PET-OMat-S (machine-learned potential) gives V5Al4 (space group I4/mmm, No. 139) (remark: without LO-TO splitting) a highest phonon wavenumber at q = 0 (without LO–TO splitting) of 342 cm⁻¹.